Computed values

At the r2SCAN level, ScZrAl2 (Cmmm, orthorhombic) shows an interband imaginary permittivity ε″ at 3 eV of 13 and an interband imaginary permittivity ε″ at 5 eV of 9.5.